First-principles data

When the reaction CH3CHCHC* → CH2CHCHC* + H* on Mo(110) is calculated with r2SCAN+rVV10//rev-vdW-DF2 (remark: not checked against measurements), the reaction energy at infinite separation of the adsorbed species is -0.71 eV.